Calculated properties

DFT-PBE gives a sheet of VSnSe4 (remark: doubtful) a magnetic moment of 0.13 μB/atom.
DFT (LDA) predicts that L12 Pd3V has a magnetic moment of 0.30 μB/atom.